Crystal & Space group & Case & Method & Result \\
\hline
Cu3NiTe4 & P-43m & - & AM05 & density of electronic states g(E) within roughly 0.4 eV on either side of the Fermi level 0.677 states/eV per atom \\
hexagonal AlCu₃Ti₂ & P6₃/mmc & gallium substituting for aluminum, 1 out of 6 & DFT (PBEsol) & density of electronic states g(E) within roughly 0.4 eV on either side of the Fermi level 0.899 states/eV per atom; spin polarisation in the vicinity of the Fermi level 20.13 %; total spin moment ms of the cell 15.72 Bohr magnetons; largest single-site spin moment (m_max) 1.000 Bohr magnetons \\